DFT results

Q: What does DFT-PBEsol give for Ti$_3$Ir$_2$Ge$_3$ (P$\bar{6}$2m)?
A: The calculated electronic band gap is 0.00 eV.

Q: What does DFT-HSE06 give for La2Au3Al4Ge (C222)?
A: The average DOS within approximately ±0.4 eV of the Fermi level is 0.315 states/eV per atom.

Q: What does DFT-HSE06 give for the (110) face of V$_5$Ir$_4$Pt (P4/mmm) (7.7 Å slab)?
A: The average DOS within approximately ±0.2 eV of the Fermi level is 0.792 states/eV per atom.

Task: estimate the DFT-PBEsol result for the point defect Te$_{As}$ in CoAsS (Pca2$_1$) (1 in every 8 substituted) (remark: doubtful).
Answer: cell spin magnetic moment 0.374 Bohr magnetons and highest spin magnetic moment among all atomic sites 0.055 Bohr magnetons

Task: estimate the TM result for the neutral point defect H$_{i}$ in Sc$_5$Ir$_3$ (P6$_3$/mcm) (32-atom simulation cell, Ir-rich chemical potentials) (remark: doubtful: it includes the strain energy of another functional's geometry).
Answer: formation energy -1.02 eV

Experimentally, bulk CuWO4 (P-1) has a band gap of 2.3 eV.
Q: What does DFT (LDA) give for the (110) face of triclinic CuWO$_4$ (6.9 Å slab) (remark: not the ground state)?
A: The calculated electronic band gap is 0.00 eV.

Q: What does PBEsol+D3(BJ) give for AuCu (R-3m)?
A: The average DOS within approximately ±0.2 eV of the Fermi level is 0.311 states/eV per atom and the mean magnitude of the group velocity on the Fermi surface is 11.01 10⁵ m/s.

Task: estimate the DFT-PBEsol result for a neutral C vacancy (site 3 of 5) in Zr3TiMoC5 (Cm) (30-atom cell, from the pure elements).
Answer: formation energy 0.54 eV

Q: What does r2SCAN+D3(BJ) give for W$_3$Se$_5$S (Cm)?
A: The incompressibility is 54 GPa.

Task: estimate the DFT-PBEsol result for the (10$\bar{1}$0) face of BaV$_2$CoO$_8$ (P$\bar{3}$) (8.9 Å slab) (remark: doubtful).
Answer: specific surface energy 0.59 J/m2

Q: What does mTASK give for a neutral H interstitial in Cs2IrPdO6 (P-3m1) (30-atom cell) (remark: not the ground state)?
A: The cell spin magnetic moment is 8.003 Bohr magnetons and the highest spin magnetic moment among all atomic sites is 1.546 Bohr magnetons.

Q: What does OFR2 give for HfZrNb$_2$N$_4$ (P$\bar{1}$)?
A: The average DOS within approximately ±0.4 eV of the Fermi level is 0.270 states/eV per atom.

Q: What does DFT-HSE06 give for the neutral point defect v$_{Ge}$ (site 1 of 4) in Sn$_3$Ge$_4$Se$_2$Te$_5$ (Cm) (calculated in a cell of 42 atoms)?
A: The calculated largest gap near E$_F$ is 0.573 eV and the calculated HOMO-LUMO gap is 0.000 eV.

Q: What does DFT-PBEsol give for the (010) face of CdZn$_3$S$_2$Se$_2$ (Cm) (5.9 Å slab)?
A: The ionisation energy is 5.80 eV.

Task: estimate the DFT-r2SCAN result for the point defect P$_{S}$ (4-fold site) in hexagonal CuS (5.56% P substitution).
Answer: lattice constant a 3.767 angstrom, cell length c 16.35 angstrom, average bond length at the dopant site (4 nearest neighbors) 2.213 angstrom and per-atom volume change ΔV/V$_0$ -0.251 %

Task: estimate the N12-SX result for the (100) surface of MgSeO4 (I-4) (5.4 Å film).
Answer: electron affinity 3.73 eV

Q: What does PET-OMat-S (machine-learned potential) give for Fe$_7$Si (I4/mmm)?
A: The wavenumber of the lowest-lying optical phonon at the Brillouin zone centre (negative if imaginary) is 168.6 cm^-1.

Q: What does DFT-r2SCAN give for Ta3In (P4/mmm)?
A: The V/N is 18.7 Å3/atom.

Q: What does DFT-PBEsol give for the neutral point defect W$_{Sn}$ (next to 5 S and 1 Se) in WSn$_3$S$_5$Se$_3$ (Cm) (calculated in a cell of 24 atoms)?
A: The average DOS within approximately ±0.4 eV of the Fermi level is 0.302 states/eV per atom.

Q: What does r2SCAN+SOC give for the (10$\bar{1}$0) face of Sc$_4$RuZnGa$_2$ (R$\bar{3}$m) (6.7 Å slab)?
A: The average DOS within approximately ±0.2 eV of the Fermi level is 0.610 states/eV per atom.

Task: estimate the DFT-r2SCAN result for the (110) surface of SnSi3C2Ge2 (Fmm2) (4.9 Å film).
Answer: specific surface energy 0.59 J/m2

Task: estimate the r2SCAN+rVV10 result for Co$_2$PtCu$_4$Al$_3$ (P3m1).
Answer: average DOS within approximately ±0.4 eV of the Fermi level 0.471 states/eV per atom, spin polarization ratio near the Fermi energy -23.97 % and highest spin magnetic moment among all atomic sites 1.830 Bohr magnetons

Task: estimate the DFT (LDA) result for the neutral point defect v$_{S}$ in Pb$_6$S$_2$SeTe$_3$ (C2/m) (36-atom supercell, referenced to the pure elements) (remark: doubtful: it includes the strain energy of another functional's geometry).
Answer: formation energy 2.42 eV

Task: estimate the DFT-r2SCAN result for the (100) surface of InAu3Sn (Pmmn) (3.7 Å film).
Answer: specific surface energy 0.58 J/m2

Task: estimate the r2SCAN+rVV10 result for Bi$_2$O$_2$ClBr (P4mm).
Answer: V/N 19.7 Å3/atom

Task: estimate the DFT-PBEsol result for the neutral point defect v$_{O}$ (site 1 of 4) in HCuTlSO$_5$ (P2$_1$/m) (calculated in a cell of 36 atoms).
Answer: cell spin magnetic moment 0.001 Bohr magnetons and highest spin magnetic moment among all atomic sites 0.000 Bohr magnetons

Q: What does Stillinger-Weber (force field) give for Cd2Zn3HgS5Te (P1)?
A: The shear sound speed (polycrystalline) is 2.439 km s⁻¹ and the elastic Debye temperature θ$_D$ is 282.8 K.

Task: estimate the WC result for the neutral point defect v$_{Ti}$ (site 2 of 3) in MgTi$_5$Ni$_6$ (C2/m) (calculated in a cell of 24 atoms).
Answer: average DOS within approximately ±0.4 eV of the Fermi level 0.963 states/eV per atom

Q: What does mBEEF give for a neutral La vacancy (site 1 of 3) in La5Pt2Sn (Fmmm) (32-atom cell)?
A: The average DOS within approximately ±0.4 eV of the Fermi level is 0.965 states/eV per atom.

Task: estimate the DFT-r2SCAN result for the neutral point defect Ge$_{P}$ in BaGeP$_2$ (I$\bar{4}$2d) (calculated in a cell of 32 atoms).
Answer: average outward movement of the atoms coordinating the defect site 0.034 angstrom and largest host-atom relaxation distance 0.095 angstrom

Q: What does GAM give for Mg$_4$Ag$_5$AuInHg (P2/m)?
A: The ΔH$_f$ is -0.08 eV/atom.

Task: estimate the DFT (LDA) result for the (100) face of Ta$_2$Co$_2$Al (P4/mbm) (13.6 Å slab) (remark: doubtful: it includes the strain energy of another functional's geometry).
Answer: specific surface energy 3.03 J/m2